DFT results

We ran r2SCAN meta-GGA on Ga₂Al₂N₃P in P3m1 (fixed In₂Al₂N₃P cell) and found that its lowest optical-branch frequency at the BZ center (negative for an imaginary mode) is 85.42 cm^-1.